DFT results

r2SCAN meta-GGA run on interfacial diffusion of W at the Rh(111)/α-Al2O3(0001) coincidence interface with Al termination, domain-matched at 3:1 surface unit cells, 30° twist, Al2O3 carrying strains of -2.2% and -2.2% (remark: this method missed its lab check; an idealized interface; the cell's two interfaces act on each other across the thin layer) finished: segregation energy relative to the most stable site in bulk Rh (negative = favourable) = -0.33 eV
r2SCAN meta-GGA run on Ta impurity at the fcc Rh Σ9 (114)[1-10] symmetric tilt GB, solute coverage 0.82 atoms/nm² (remark: this method missed its lab check) finished: impurity segregation energy at its preferred segregation site, relative to its preferred site in bulk rhodium (negative if bound) = -0.41 eV
DFT (PBEsol) run on diffusion of In along the coincidence interface between Rh(111) and Ti-terminated TiN(111), domain-matched at 16:13 surface unit cells, 13.9° twist, TiN carrying strains of -0.4% and -0.4% (remark: the same calculation in r2SCAN missed its lab check; an idealized interface; metastable, as the host can rebuild around the defect) finished: segregation energy relative to the most stable site in bulk Rh (negative = favourable) = -0.26 eV